DFT results

At the r2SCAN level, RbScMgBr6 in P312 (remark: doubtful) shows a hole mass (harmonic mean over directions) of 2.406 m_e.
At the HSE06 level, CaAs2 in P2_1/m, monoclinic (remark: doubtful: it includes the strain energy of another functional's geometry) shows an energy of formation of -0.8 eV per atom.
According to BEEF-vdW, Ca4Cu3AuGa2 in Cm, monoclinic (-1% (001) biaxial strain) has a density of states within about 0.2 eV of the Fermi level of 0.479 states/eV per atom, an energy relative to the unstrained cell of 1.331 meV/atom and a mean in-plane stress, positive in tension of -0.938 GPa.
According to PBEsol, VWMo2Si8 in Pmmm has a resistivity at 300 K of 27 μΩ cm.
According to OFR2, GdIr2Ga2 in I4/mmm, tetragonal has a net moment of 1.4 μB per atom.
According to TASK, ordered Ga0.5Al0.5N in P4/nmm, tetragonal (+0.8% (001) biaxial strain) has a calculated smallest direct gap of 3.627 eV.
According to r2SCAN, InAl2PAs2 in I-4m2, tetragonal ([110] axis strained uniaxially by -1%) has a lattice constant a of 4.047 Å, a lattice constant c of 17.32 Å, a density of 4.095 g/cm³, a mean distance to the nearest neighbour of 2.456 Å, a shortest distance from In to its first shell of neighbours of 2.602 Å and a longest distance from In to its first shell of neighbours of 2.602 Å.
According to r2SCAN, La2ScInO6 in R-3, rhombohedral has an energy of formation of -3.3 eV per atom.
At the AM05 level, ZrPd2Au in I4/mmm, tetragonal shows a calculated band gap of 0.0 eV.
According to r2SCAN, ordered In0.25Ga0.75P0.25Sb0.75 in P3m1, trigonal ([1-100] axis strained uniaxially by -2%) has a lattice constant a of 4.226 Å, a lattice constant c of 14.23 Å, a density of 5.362 g/cm³, a mean distance to the nearest neighbour of 2.585 Å, a shortest distance from Sb to its first shell of neighbours of 2.614 Å and a longest distance from Sb to its first shell of neighbours of 2.739 Å.
At the HSE12 level, CdTi2C in R3m, rhombohedral shows a calculated band gap of 0.0 eV.
According to PET-OMAD-S (machine-learned potential), Hf2PdTe6 in R-3 has a bulk modulus of 27 GPa.
At the PBEsol level, Pt2AgB in Cmmm, orthorhombic shows a volume of 14 Å³ per atom.
According to optB86b-vdW, Nb2MoO8 in P1, triclinic has a hole mass (harmonic mean over directions) of 2.046 m_e.
According to PBEsol, CdMg4O5 in I-4m2 (+2.25% shear strain between [001] and [100]) has a static permittivity of 7.
At the GW (G₀W₀@r2SCAN) level, GeSi7 in Cm shows a calculated smallest direct gap of 1.514 eV.
According to PBEsol+D3(BJ), Be2C3 in Pnnm has a volume of 8 Å³ per atom.
According to r2SCAN+rVV10, Sn2GeC9 in P3m1, trigonal has an energy of formation of 1.0 eV per atom.
According to PBEsol, NiCo2In3 in P4/mmm, tetragonal has a density of states within about 0.2 eV of the Fermi level of 0.545 states/eV per atom, a spin polarisation near the Fermi level of 5.67 %, a shear modulus (Hill average) of 57.58 GPa, a Young's modulus (Hill average) of 152.5 GPa, an elastic constant C11 of 185.4 GPa and an elastic constant C12 of 125.5 GPa.
At the HISS level, MgZr4Cu in P4/mmm, tetragonal shows a density of states within about 0.4 eV of the Fermi level of 0.475 states/eV per atom.
According to r2SCAN, YNaSTe in R3m, rhombohedral (remark: without LO-TO splitting) has a top optical phonon of 253 cm⁻¹.
At the SCAN level, Heusler HfPd2Sn in Fm-3m, cubic (remark: doubtful: it includes the strain energy of another functional's geometry) shows an energy of formation of -0.7 eV per atom.
According to HSE06, NbNiSi in Imma, orthorhombic has a density of states within about 0.2 eV of the Fermi level of 0.412 states/eV per atom, a shear modulus (Hill average) of 142.7 GPa, a Young's modulus (Hill average) of 355.4 GPa, a Poisson's ratio (Hill average) of 0.246, a longitudinal speed of sound in a polycrystal of 7.411 km/s and a transverse speed of sound in a polycrystal of 4.303 km/s.
According to r2SCAN+D4, PoAlGaSe4 in I-4, tetragonal has a hole mass (harmonic mean over directions) of 0.778 m_e.